compound, space group, theory, result
orthorhombic MnCaO₃, -, a symmetry test for polarity (on r²SCAN+U's structure), intrinsic coercive electric field E_c 0 MV/cm
cubic FrH, Fm3̄m, r²SCAN with independent particles and HSE06's gap, Abbe value 9.0; difference in optical absorption threshold between polarizations 0.00 eV; IPA optical dielectric constant 3.14; theoretical maximum solar cell efficiency for a film 500 nm thick 6.8 %; absorption coefficient at 589 nm 0.00 per μm